1. Ca5GeSi2 (I4/mcm), (102) slab: GGA-PBEsol surface energy σ 0.8 J/m^2
2. Ba3Ga3As (Imm2): r²SCAN ΔHf -0.7 eV atom⁻¹
3. NaMgAs (P4/nmm), start: r²SCAN: G0W0@r²SCAN minimum direct band gap Eg (G0W0 on r2SCAN) 2.30 eV, lowest direct bandgap relative to the fundamental bandgap (one-shot GW from r2SCAN) 0.00 eV
4. hexagonal Dy(OH)3: r²SCANh ΔHf -2.1 eV atom⁻¹
5. SrAs2O6 (P-31m): r²SCAN, without spin-orbit coupling, over all directions CBM effective mass 0.48 m_e
6. Ba2Pd3 (Cmce): r²SCAN ΔHf -0.6 eV atom⁻¹
7. Sb2OSe2 (C2/m): r²SCAN+rVV10 shear modulus G 20 GPa, Young's modulus (Y) 49 GPa
8. Ag2HgSnSe2S2 (C2): r²SCANh net magnetic moment μ 0.0 Bohr magnetons per atom
9. ZrTa3N4 (Pm-3m), wavelength: 633, thickness: 10: PBEsol, from the optical spectrum conduction-electron plasma energy 10.15 eV
10. MgCu4In (F-43m): G0W0@r²SCAN G0W0 quasiparticle lifetime of electrons 2 eV above the Fermi level 19.3 fs, mean free path for inelastic scattering of 2 eV electrons at the G0W0 level 14.1 nm, mean free path for inelastic scattering of 5 eV electrons at the G0W0 level 3.66 nm, G0W0 hole lifetime at 2 eV 12.3 fs, G0W0 hole inelastic mean free path at 2 eV 1.6 nm
11. hexagonal Mn3Ga: r²SCAN magnetization allowing for noncollinear spins 0.00 T, EFM − E_min (minimum over collinear and non-collinear orders) 171 meV per magnetic atom
12. cubic Sc2O3 (Ia-3), gap: HSE06, wavelength: 589, thickness: 500: r²SCAN with independent particles and HSE06's gap, where absorption reaches 1 per μm (remark: 0.56 eV above the gap) threshold energy hν for an absorption coefficient of 1 per micron 6.29 eV
13. SnAs4O12 (Pbcn), (001) surface: r²SCAN surface energy σ 0.7 J/m^2
14. CsCuSe2 (P21/c), (001) surface: r²SCAN surface energy σ 0.2 J/m^2
15. Ba3Ru2O9 (R-3m): r²SCAN ΔHf -2.0 eV atom⁻¹
16. BiSb3Te6 (R3m), temperature: 300, bands: hse06, doping: 19: Boltzmann transport at a constant relaxation time (r²SCAN's bands fitted to HSE06's, with spin-orbit coupling) thermoelectric power from the band structure alone for 10¹⁹ holes/cm³ at 300 K 253 uV/K, transport effective mass at a hole density of 10¹⁹ cm⁻³ and 300 K 0.16 m_e, Fermi surface complexity factor at a hole concentration of 10¹⁹ cm⁻³ and 300 K 9.0, p-type power factor maximised over carrier concentration at 300 K for a 10 fs scattering time 15.8 μW/(cm K²), best-axis power factor S²σ at optimal hole doping at 300 K for a relaxation time of 10 fs 18.3 μW/(cm K²), p-type power factor anisotropy at 300 K (best-axis peak over worst-axis value at the same doping) 1.7
17. ScGaS3 (Cmc21): AMSET without the carriers' screening of phonons (r²SCAN's bands fitted to HSE06's, with spin-orbit coupling) μn at 900 K from AMSET 6 cm²/Vs, n-type PF_max at 900 K calculated with AMSET 9.1 μW/(cm K²), thermoelectric power from AMSET for 10¹⁹ electrons/cm³ at 900 K -475 uV/K, peak dimensionless figure of merit for electron carriers at 900 K with an assumed phonon thermal conductivity κph 0.56, electron mobility μe at 900 K along the second-highest-mobility axis (AMSET) 3 cm²/Vs, polar optical phonon scattering rate of electrons in the pure crystal at 900 K 341.9 per ps
18. RhTh2Br2 (R-3m), (0001) slab: r²SCAN+rVV10 surface energy σ 0.1 J/m^2
19. MgZn7O8 (P3m1): r²SCAN ε_elec from r2SCAN 4.05
20. MgB2O4 (Pbcn), temperature: 300: Boltzmann equation in the hybrid HSE06 average lattice thermal conductivity at 300 K from the Boltzmann transport equation (HSE06) 6.74 W/m·K, HSE06 lattice thermal conductivity along the least conductive direction at 300 K 3.74 W/m·K, HSE06 anisotropy ratio (max/min) of the lattice thermal conductivity at 300 K 3.27, mean relative phonon linewidth at 300 K (HSE06) 2.2 %, proportion of lattice thermal conductivity due to interband phonon tunnelling at 300 K (Boltzmann transport, HSE06) 9.00 %
21. Ti4MoTe4 (I4/m): r²SCAN+rVV10 atomic volume 22 Å³/atom
22. Y3ScO6 (R-3): r²SCAN+rVV10 shear modulus G 68 GPa, Young's modulus (Y) 178 GPa
23. CuBTeS (Cc): r²SCAN shear modulus G 53 GPa, Young's modulus (Y) 134 GPa
24. Na5Cu3HAs4O16 (P-1): r²SCAN+U B0 69 GPa
25. KCu2TaS4 (Ama2): GLLB-SC theoretical ΔEg (smallest vertical gap minus band gap, GLLB-SC) 0.04 eV
26. In4SbS8 (Cm): GGA-PBEsol ΔHf -0.4 eV atom⁻¹
27. CuIn3P2Te2 (P-4m2): r²SCAN ε_elec from r2SCAN 11.34
28. BN (Fmm2): r²SCAN+rVV10 net magnetic moment μ 0.0 Bohr magnetons per atom
29. Ba3Ge6O9N4 (P3), gap: G0W0, wavelength: 365, pitch: 164, height: 292: Meep, on r²SCAN with the gap of G0W0@r²SCAN flat-lens zone efficiency η under 365 nm illumination 39 %
30. CuInSiTe4 (I-4), (110) slab: r²SCAN surface energy σ 0.4 J/m^2
31. LiCaMgSiN3 (C2/m): HSE theoretical direct band gap 4.63 eV
32. CuPtSbS3 (P2_12_12_1): DD-r²SCANH with spin-orbit coupling DD-r2SCANH minimum direct gap minus fundamental gap 0.05 eV